{"formula": "MgGeN2", "sg": "R-3m", "xc": "PET-OMAD-S (machine-learned potential)", "C44 [GPa]": 123.9, "ν_VRH": 0.187, "longitudinal sound speed in the polycrystalline material [km s⁻¹]": 8.512, "shear sound speed (polycrystalline) [km s⁻¹]": 5.280, "θ_D from elastic constants [K]": 819.4}
{"formula": "Al2SnSe", "sg": "I-42d", "xc": "PET-MAD-S 1.6 (machine-learned potential)", "C44 [GPa]": 33.00, "ν_VRH": 0.287, "longitudinal sound speed in the polycrystalline material [km s⁻¹]": 4.675, "shear sound speed (polycrystalline) [km s⁻¹]": 2.554, "θ_D from elastic constants [K]": 283.7}